{"compound": "CsHgAs3O6", "space_group": "R3, rhombohedral", "system": "-1% biaxial strain in the (0001) plane", "method": "DFT (PBEsol)", "hole mass (harmonic mean over directions) [m_e]": 0.926, "energy relative to the unstrained cell [meV/atom]": 0.916, "mean in-plane stress, positive in tension [GPa]": -0.527}